Calculated properties

Q: What does LAK ΔSCF on r2SCAN geometries give for an added Mg atom (bonded to 3 O at 1.84 to 1.99 Å; 3.2 Å into the amorphous SiO2 from the electrode's outer plane) at Mg on Si's site (3.2 Å into the amorphous SiO2 from the electrode's outer plane) in a stack of amorphous SiO2 between Mo(110) electrodes with 1.8 more O per nm² (remark: atoms' shifts narrowly missed their lab check; one small model of the interface; the stack has a lower, rebuilt form; includes a wider rearrangement of the stack; the oxide's binding energies are probably too high)?
A: The Mg 2p XPS peak position in binding energy (E_F = 0, calibrated to one measured peak) is 50.86 eV.